DFT results

C₁₃H₁₃N₃O₄ (Pc) by r2SCAN+rVV10 => effective hole mass parallel to b 14 m_e, hole effective mass at 2 degrees from the crystallographic c direction 45 m_e
KIn₂AcBr₆ (R3) by r2SCAN+rVV10 => hole eff. mass (ab plane) 2.2 m_e, hole effective mass along the c axis 25 m_e
NaNdGa4S8 (Fddd) by r²SCAN => effective hole mass parallel to b 0.77 m_e, effective mass of holes in the a direction 2.0 m_e, hole effective mass along the c axis 2.9 m_e
RbCuCl₄ (P2₁/c) by r2SCAN+rVV10 => effective mass of holes in the a direction 4.6 m_e, mh* (⊥ ab plane) 10 m_e, effective hole mass parallel to b 12 m_e